First-principles data

r²SCAN gives the (20-21) surface of Cu6ZnGe (P-6m2) a surface energy of 1.34 J/m2. r2SCAN+rVV10 gives tetragonal B2CS (I-42d) a formation energy of -0.26 eV/atom.